rhombohedral MgBi2TiO6 (R-3) (-3% biaxial strain in the (0001) plane) was studied in DFT-PBEsol, where its out-of-plane strain normal to (0001) equals 1.746 %.